r2SCAN meta-GGA run on Mg2Pt2Zn3 (C2/m) finished: interband ε2 (0.5 eV) = 46, interband ε2 (0.75 eV) = 44, interband ε2 (1 eV) = 43, interband ε2 (1.25 eV) = 26, interband ε2 (1.5 eV) = 17, interband ε2 (2 eV) = 15
r2SCAN meta-GGA run on LaMgAuSi2 (I-4m2) finished: interband ε2 (3 eV) = 17, interband ε2 (5 eV) = 7.9
r2SCAN meta-GGA run on La5Ga5Al2 (C2/m) finished: interband ε2 (3 eV) = 11, interband ε2 (5 eV) = 8.4
r2SCAN meta-GGA run on Zr6PtBi2 (P-62m) finished: interband ε2 (3 eV) = 13, interband ε2 (5 eV) = 9.9
r2SCAN meta-GGA run on BaPdAg2 (Cmcm) finished: interband ε2 (3 eV) = 8.4, interband ε2 (5 eV) = 4.1
r2SCAN meta-GGA run on filled skutterudite BaRu4Sb12 finished: interband ε2 (3 eV) = 25, interband ε2 (5 eV) = 9.6
r2SCAN meta-GGA run on Ni3SiB (C2/m) finished: interband ε2 (3 eV) = 12, interband ε2 (5 eV) = 9.6
r2SCAN meta-GGA run on Ir3Sn2Ge2 (C2/m) finished: interband ε2 (3 eV) = 13, interband ε2 (5 eV) = 11
r2SCAN meta-GGA run on ordered CaGa0.8Al0.2 (P4/mmm) finished: interband ε2 (3 eV) = 9.1, interband ε2 (5 eV) = 4.1
r2SCAN+rVV10 run on LaBi5 (Cmmm) finished: interband ε2 (3 eV) = 13, interband ε2 (5 eV) = 5.9
r2SCAN meta-GGA run on SrZr2Pt2 (I4/mmm) finished: interband ε2 (3 eV) = 8.2, interband ε2 (5 eV) = 11
r2SCAN meta-GGA run on Pd6SnBi2 (I4mm) finished: interband ε2 (0.5 eV) = 92, interband ε2 (0.75 eV) = 64, interband ε2 (1 eV) = 49, interband ε2 (1.25 eV) = 49, interband ε2 (1.5 eV) = 36, interband ε2 (2 eV) = 21